cubic Lu2RuRh (Fm-3m), ruthenium-99 Mössbauer spectra by r2SCAN -> Ru isomer shift δ (vs. Ru metal) -0.26 mm/s, Ru Mössbauer quadrupole coupling constant e²qQ 0.00 mm/s
hexagonal Zr3Ru2RhGa3 (P-62m), ruthenium-99 Mössbauer spectra by r2SCAN -> Ru isomer shift δ (vs. Ru metal) 0.01 mm/s, Ru Mössbauer quadrupole coupling constant e²qQ 0.75 mm/s, Ru-site V_zz 9.69 ×10²¹ V/m², EFG asymmetry parameter η at the Ru site 0.00
cubic TiRuPtZn (F-43m), ruthenium-99 Mössbauer spectra by r2SCAN -> Ru isomer shift δ (vs. Ru metal) -0.44 mm/s, Ru Mössbauer quadrupole coupling constant e²qQ 0.00 mm/s
trigonal CoRuAsO6 (P-31c), ruthenium-99 Mössbauer spectra by r2SCAN -> Ru isomer shift δ (vs. Ru metal) 0.03 mm/s, Ru Mössbauer quadrupole coupling constant e²qQ 0.29 mm/s, Ru-site V_zz 3.73 ×10²¹ V/m², EFG asymmetry parameter η at the Ru site 0.27
Ti2RuPd (P4/mmm), 99Ru Mössbauer spectrum by r2SCAN -> Ru isomer shift δ (vs. Ru metal) 0.08 mm/s, Ru Mössbauer quadrupole coupling constant e²qQ 0.26 mm/s, Ru-site V_zz 3.30 ×10²¹ V/m², EFG asymmetry parameter η at the Ru site 0.00
orthorhombic CaRuSn2 (Cmcm), ruthenium-99 Mössbauer spectra by r2SCAN -> Ru isomer shift δ (vs. Ru metal) -0.45 mm/s, Ru Mössbauer quadrupole coupling constant e²qQ -0.15 mm/s, Ru-site V_zz -1.95 ×10²¹ V/m², EFG asymmetry parameter η at the Ru site 0.32
tetragonal GdRu4B4 (I41/acd), ruthenium-99 Mössbauer spectra by r2SCAN -> Ru isomer shift δ (vs. Ru metal) -0.22 mm/s, Ru Mössbauer quadrupole coupling constant e²qQ -0.44 mm/s, Ru-site V_zz -5.66 ×10²¹ V/m², EFG asymmetry parameter η at the Ru site 0.82
monoclinic RbPdRu2O8 (C2/m), ruthenium-99 Mössbauer spectra by r2SCAN -> Ru isomer shift δ (vs. Ru metal) 0.46 mm/s, Ru Mössbauer quadrupole coupling constant e²qQ 0.42 mm/s, Ru-site V_zz 5.47 ×10²¹ V/m², EFG asymmetry parameter η at the Ru site 0.51
hexagonal Mg3Ru2PdSn3 (P-62m), ruthenium-99 Mössbauer spectra by r2SCAN -> Ru isomer shift δ (vs. Ru metal) -0.66 mm/s, Ru Mössbauer quadrupole coupling constant e²qQ 0.50 mm/s, Ru-site V_zz 6.43 ×10²¹ V/m², EFG asymmetry parameter η at the Ru site 0.00
cubic RuRhZnSi (F-43m), ruthenium-99 Mössbauer spectra by r2SCAN -> Ru isomer shift δ (vs. Ru metal) -0.56 mm/s, Ru Mössbauer quadrupole coupling constant e²qQ 0.00 mm/s
orthorhombic Sc6Co5Ru (Immm), ruthenium-99 Mössbauer spectra by r2SCAN -> Ru isomer shift δ (vs. Ru metal) 0.06 mm/s, Ru Mössbauer quadrupole coupling constant e²qQ 0.08 mm/s, Ru-site V_zz 1.07 ×10²¹ V/m², EFG asymmetry parameter η at the Ru site 0.86
C10H17Cl5ORuS2 (P-1), 99Ru Mössbauer spectrum by r²SCAN+rVV10 -> Ru isomer shift δ (vs. Ru metal) -0.31 mm/s, Ru Mössbauer quadrupole coupling constant e²qQ 0.25 mm/s, Ru-site V_zz 3.24 ×10²¹ V/m², EFG asymmetry parameter η at the Ru site 0.89
tetragonal SrRuOsP2 (I-4m2), ruthenium-99 Mössbauer spectra by r2SCAN -> Ru isomer shift δ (vs. Ru metal) -0.45 mm/s, Ru Mössbauer quadrupole coupling constant e²qQ 0.43 mm/s, Ru-site V_zz 5.55 ×10²¹ V/m², EFG asymmetry parameter η at the Ru site 0.00
triclinic Cs2Ru(NO)(C2O4)Cl3 (P-1), ruthenium-99 Mössbauer spectra by r2SCAN -> Ru isomer shift δ (vs. Ru metal) -0.29 mm/s, Ru Mössbauer quadrupole coupling constant e²qQ 0.26 mm/s, Ru-site V_zz 3.31 ×10²¹ V/m², EFG asymmetry parameter η at the Ru site 0.64
tetragonal Ru2FeSi (P4/mmm), ruthenium-99 Mössbauer spectra by r2SCAN -> Ru isomer shift δ (vs. Ru metal) -0.34 mm/s, Ru Mössbauer quadrupole coupling constant e²qQ 0.00 mm/s, Ru-site V_zz 0.045 ×10²¹ V/m², EFG asymmetry parameter η at the Ru site 0.00
monoclinic Ru2Ir3 (C2/c), ruthenium-99 Mössbauer spectra by r2SCAN -> Ru isomer shift δ (vs. Ru metal) -0.16 mm/s, Ru Mössbauer quadrupole coupling constant e²qQ 0.06 mm/s, Ru-site V_zz 0.71 ×10²¹ V/m², EFG asymmetry parameter η at the Ru site 0.16